First-principles data

crystal, case, method, remark, result
SiH(NMe2)3 adsorbed on bare β-Ga2O3(010), "coverage 0.73 per nm², intact", r2SCAN+rVV10, "the surface is metastable, as it has a lower form; at best metastable, as a reacted form is lower in r2SCAN+rVV10", shortest N_ads–Ga_surf bond distance 1.95 angstrom; shortest Si_ads–O_surf bond distance 1.82 angstrom; largest Si-N bond length change upon adsorption 0.217 angstrom; largest C-N bond length change upon adsorption 0.051 angstrom; largest Si-H bond length change upon adsorption 0.032 angstrom
ZrCp(NMe2)3 adsorbed on amorphous InGaZnO4 with 6.9 OH per nm², molecularly adsorbed at 0.86 per nm², r2SCAN+rVV10, "one small patch, and a learned potential made the glass; the surface is metastable, as it has a lower form; at best metastable, as a reacted form is lower in r2SCAN+rVV10", "shortest N_ads–Ga_surf bond distance 2.07 angstrom; shortest Zr_ads–O_surf bond distance 2.12 angstrom; minimum H-bond length, surface O-H···N (H···acceptor distance) 2.10 angstrom; largest Zr-N bond length change upon adsorption 0.289 angstrom; largest Zr-C bond length change upon adsorption 0.054 angstrom; largest C-N bond length change upon adsorption 0.027 angstrom"